Simulation summary

Compound & Space group & Case & Theory & Remark & Result \\
\hline
Ni(C$_2$H$_5$)Cl* fragmentation step giving NiCl* + C$_2$H$_5$* on an Ni(111) slab & - & - & RPBE//rev-vdW-DF2 & this method puts whole depositions too far uphill & reaction energy (each species adsorbed separately) 0.42 eV \\
clean CoSi$_2$(111) surface with Si–Co–Si trilayer termination & - & C atom (bonded to 2 H, C and Al; one of 2 alike) of intact adsorbed AlEt3, 0.91 nm⁻² coverage & PBEsol ΔSCF on r2SCAN+rVV10 geometries & its lab check passed, but had no case like this; at best metastable, as a reacted form is lower & core-level C 1s binding energy (from the Fermi level, calibrated to one measured line) 283.02 eV \\
a-InGaZnO$_4$ functionalized with OH at 6.9 groups/nm² & - & surface Zn atom (bonded to 4 O; 2.6 Å below the adsorbate-free surface's top heavy atom) beside intact adsorbed pyridine, 0.86 nm⁻² coverage & PBEsol ΔSCF on r2SCAN+rVV10 geometries & its lab check passed, but had no case like this; one small patch, and a learned potential made the glass; the surface is metastable, as it has a lower form; a bond of the surface opens & core-level Zn 2p3/2 binding-energy shift (relative to the substrate's own line) -0.07 eV \\
Au$_3$Lu & Pmmn & lattice constants a < c < b & r2SCAN & - & lattice constant a 4.953 Å; lattice constant b 6.040 Å; lattice constant c 5.084 Å \\
single cobalt adatom at an A-type step, with its square microfacet, on Cu(111) & - & - & transition-state theory on RPBE with r2SCAN+rVV10's prefactor & the same calculation in r2SCAN+rVV10 missed its lab check on barriers; only a scale, as the barrier is under 3 kT & rate per path of hopping on the terrace (25 °C) 3.1e+11 s⁻¹; rate per path of hopping on the terrace (100 °C) 4.4e+11 s⁻¹; rate per path of hopping on the terrace (250 °C) 6.4e+11 s⁻¹; rate per path of hopping on the terrace (400 °C) 7.8e+11 s⁻¹ \\
Mo(CH$_3$NCH$_2$)(ads) on Mo$_3$Si(110) with Si termination & - & - & RPBE//rev-vdW-DF2 & the same calculation in rev-vdW-DF2 missed its lab check & formation energy (against Mo(s), CH4(g), NH3(g) and H2(g)) 3.15 eV \\
CNTi$_2$ & I4$_1$/amd & migration of the ruthenium interstitial, atomically ordered alloy & r2SCAN & - & Bader charge of Ru (at the transition state) 0.17 e; magnetic moment of Ru (at the transition state) 0.0 μB; relaxation volume (at the transition state) 25.1 Å³; shortest Ru-N distance (at the transition state) 1.86 Å; shortest Ru-C distance (at the transition state) 2.14 Å; shortest Ru-Ti distance (at the transition state) 2.20 Å \\
zinc-blende SiGe & F-43m & interstitial H next to interstitial O, an ordered alloy, charge -1, atom: O with 1 Si at 1.64 Å and 1 Ge at 1.83 Å, part of the defect & PBEsol ΔSCF on r2SCAN geometries & such values missed their lab check; one k-point can split like atoms by about 0.3 eV & core-level O 1s binding-energy shift (relative to interstitial O at charge 0) -0.42 eV \\
gas-phase dissociative electron attachment e⁻ + TiCp(OH)3 → TiCp(OH)2⁻ + OH & - & - & r2SCAN-D4//ωB97X-D3(BJ) & not checked against measurements; a ground state's spin is unsure & thermochemical threshold energy at 0 K 4.18 eV \\
bond-breaking step BF$_2$* → BF* + F* on boron-precovered molybdenum (321), 23.4 B nm⁻² & - & 1.11 nm² surface supercell & r2SCAN+rVV10//rev-vdW-DF2 & the same calculation in rev-vdW-DF2 missed its lab check on clean surfaces' barriers; the layer has a lower arrangement that the search missed; the barrier may be too high, as the path starts above the reactants' lowest state; the surface itself rearranges; the layer rearranges into a lower form than its reference & activation barrier from the adsorbed reactant 1.14 eV; energy of the transition state less that on the clean surface, both relative to the gas 1.00 eV \\
SiH$_3$SiH$_2$SiH$_2$* dissociation into SiH$_3$SiH$_2$* and SiH$_2$* on the Co/Si-terminated CoSi(100) surface & - & - & harmonic transition-state theory on RPBE//rev-vdW-DF2 & only an estimate, as no saddle converged & log10 of the backward rate constant in s⁻¹ (300 °C, per site at unit coverages) 8.4 \\
amorphous In-Ga-Zn oxide (In:Ga:Zn = 2:1:2) & - & O atom (neighbours Ga at 1.82 Å (which has 4 O), Zn at 1.99 Å (4 O), In at 2.06 Å (5 O)), defect-free, quenched sample 1, 1 eV broadening, energy scale calibrated to ZnO's measured peak & LAK with a full core hole on r2SCAN geometries & such values missed their lab check; a learned potential made the glass & onset of the O K-edge absorption (where the cross-section reaches 0.25 Mb) 531.91 eV; centroid of the O K-edge absorption (over 528 to 548 eV) 538.21 eV; peak energy of the O K-edge absorption (1st of 2 peaks) 535.3 eV; peak energy of the O K-edge absorption (2nd of 2 peaks) 537.0 eV \\
dissociation of adsorbed ScCl$_3$ into adsorbed ScCl$_2$ and Cl on the Al/Sc-terminated Al$_3$Sc(111) surface & - & - & rev-vdW-DF2 & - & Sc-Cl distance in the transition state (breaking bond) 3.60 Å; magnitude of the transition state's imaginary frequency (rigid slab) 72 cm-1; net Bader charge on the adsorbate in the transition state -0.78 e; zero-point correction to the forward barrier -0.01 eV \\
Al on Ga's site near the interface of amorphous SiO2 on amorphous InGaZnO4 & - & 0.3 Å into the amorphous InGaZnO4 from interface 1 & r2SCAN & one site in one model; shallow levels aren't counted & stable charge across the gap of amorphous InGaZnO4 0.00 e \\
amorphous SiO$_2$ after drying, with exposed, strained Si and a free OH coverage of 1.4 per nm² & - & reaction SiHCl3 → SiHCl2* + Cl* (opening one of the surface's Si-O bonds), 1.45 nm² surface unit cell & ωB97M-V//r2SCAN+rVV10 & r2SCAN+rVV10 missed its lab check on barriers; one patch of a glass that a learned potential made; the slab has a lower form & activation barrier (from the adsorbed state) 0.39 eV; transition-state energy (relative to the separated reactants) -0.24 eV \\
Al-doped tetragonal (P42/nmc) ZrO$_2$ with Al on 6.25% of cation sites and compensating vacancies on 1.56% of O sites & - & 0 GPa, Zr$_{30}$Al$_2$O$_{63}$ quasirandom supercell, single configuration & r2SCAN+rVV10 & - & mean Bader charge of Al 2.58 e; mean Bader charge of Zr 2.69 e; mean Bader charge of O -1.36 e \\